DFT results

r²SCAN+rVV10 run on amorphous SiO2 with 4.1 OH per nm², band of the rock of CH3 bonded to Si (mixed with the antisymmetric Si-C stretch of CH3 bonded to Si; the 3rd highest in wavenumber of 3 such; one mode per cell) at the reacting site after the step O-H* + SiMe3(NEt2) → O-SiMe2(NEt2)* + CH4, 1.5 nm² cell (remark: not checked against measurements; one small patch, and a learned potential made the glass; the product may have lower forms) finished: infrared intensity per cell for polarization perpendicular to the surface = 0.9 km/mol
DFT-PBEsol run on amorphous InGaZnO₄ with a surface OH density of 6.9 nm⁻², band of the symmetric C-H stretch of CH3 bonded to C (2 modes per cell) at the reacting site before the step O-AlMe(OiPr)* + H2O → O-Al(OH)(OiPr)* + CH4 (earlier: AlMe2(OiPr) monomer binds at O-H and loses Me as CH4), 1.2 nm² cell (remark: not checked against measurements; one small patch, and a learned potential made the glass) finished: infrared intensity per cell for polarization perpendicular to the surface = 3.6 km/mol
DFT-PBEsol run on clean Si(001)-2×1, band of the Ge-H stretch of GeH3 bonded to Si (the lower in wavenumber of 2 such; one mode per cell) at the reacting site after the step GeH4(g) → GeH3* + H* (at the two atoms of one dimer (bare Si and bare Sn)), 2.4 nm² cell (remark: not checked against measurements; the product may have lower forms) finished: infrared intensity per cell for polarization perpendicular to the surface = 4.6 km/mol
DFT-PBEsol run on (0001)-oriented β-Si₃N₄ with 6.0 NH₂ and 6.0 NH surface species per nm², band of the rock of CH3 bonded to N (mixed with the antisymmetric N-C stretch of CH3 bonded to N; the 4th highest in wavenumber of 4 such; one mode per cell) at the reacting site after the step N-H* + SiMe2(NMe2)2 → N-SiMe2(NMe2)* + HNMe2, 1.5 nm² cell (remark: not checked against measurements; the product may have lower forms) finished: infrared intensity per cell for polarization perpendicular to the surface = 0.1 km/mol
r²SCAN+rVV10 run on clean (0001) surface of ruthenium, band of the antisymmetric deformation of CH3 bonded to N (mixed with the umbrella of CH3 bonded to N; the higher in wavenumber of 2 such; 15 modes per cell) at the reacting site after the step Hf(NMe2)4 → Hf(NMe2)3* + NMe2*, 1.0 nm² cell (remark: not checked against measurements; the product may have lower forms) finished: infrared intensity per cell for polarization perpendicular to the surface = 12 km/mol
r²SCAN+rVV10 run on clean (110) surface of molybdenum, band of the B-F stretch of F bonded to B and Mo (one mode per cell) at the reacting site before the step F* + BF2* → BF3 (earlier: BF3 dissociates at its bond to F), 1.1 nm² cell (remark: not checked against measurements) finished: infrared intensity per cell for polarization perpendicular to the surface = 37 km/mol